DFT results

Q: What does HSE06 give for N_{B}–H_{i} in hexagonal BN (at the measured lattice, charge 0, spin 1/2, about Cs symmetry, nucleus: B with 3 N at 1.44 to 1.45 Å, 3.06 Å from the atom with the most spin, mean of 2 alike) (remark: in a test radical the isotropic part was over 25% off the all-electron value)?
A: The ¹¹B isotropic HFCC is -0.09 MHz and the axial part b of the boron-11 hyperfine tensor (where A∥ = a + 2b) is 0.72 MHz.